Simulation summary

[r²SCAN] hexagonal Hf₂CP in #194: ρ_calc = 10.95 g/cm3, energy above the convex hull of competing phases = 25 meV atom⁻¹, cohesive energy (E_coh) = 7.17 eV atom⁻¹, density of states at the Fermi level = 0.37 per eV per atom
[r²SCAN+rVV10] tetragonal Sn₄Cs₄Ge₅ in #107: ρ_calc = 4.38 g/cm3, energy above the convex hull of competing phases = 29 meV atom⁻¹, cohesive energy (E_coh) = 3.11 eV atom⁻¹
[r²SCAN] cubic HfCaN₂ in #227: ρ_calc = 7.90 g/cm3, energy above the convex hull of competing phases = 16 meV atom⁻¹, cohesive energy (E_coh) = 6.31 eV atom⁻¹
[r²SCAN+U] Ba2CuTeO6 in I4/mmm: ρ_calc = 6.85 g/cm3, energy above the convex hull of competing phases = 7 meV atom⁻¹